Simulation summary

formula  case  method  remark  result
amorphous InGaZnO4 with a low mass density of 4.75 g cm⁻³  Ga atom (bonded to 4 O; 3.81 Å from the defect) at an O vacancy (charge 0; the missing O was bonded to 1 In and 1 Ga; nearest metals In at 1.6 Å, Ga at 1.6 Å, In at 3.2 Å, Zn at 3.6 Å and Ga at 3.8 Å)  LAK on r²SCAN geometries  such values missed their lab check; a learned potential made the glass  quadrupole coupling C_Q of ⁷¹Ga 20.0 MHz
Ga2O3 with an amorphous structure  Ga atom (bonded to 4 O; 3.07 Å from the defect) at interstitial H (charge -1; as H on metal; nearest metals Ga at 1.5 Å, Ga at 3.0 Å, Ga at 3.1 Å, Ga at 3.1 Å and Ga at 3.2 Å)  r²SCAN  such values missed their lab check; a learned potential made the glass; usually not the lowest form at this charge  quadrupole coupling C_Q of ⁷¹Ga 12.2 MHz; field-gradient asymmetry η 0.37
amorphous In-Ga oxide (In:Ga = 1:2)  Ga atom (bonded to 4 O at 1.81 to 1.89 Å) (the 3rd highest in coupling of 3 such), defect-free, quenched sample 2  r²SCAN with semicore states  such values missed their lab check; a learned potential made the glass  quadrupole coupling C_Q of ⁷¹Ga -25.1 MHz
amorphous In-Ga-Zn oxide (In:Ga:Zn = 4:2:3)  Ga atom (bonded to 4 O at 1.81 to 1.87 Å) (the lower in coupling of 2 such), defect-free, quenched sample 1  r²SCAN with semicore states  such values missed their lab check; a learned potential made the glass; the sign means little, as η is near 1  quadrupole coupling C_Q of ⁷¹Ga 13.9 MHz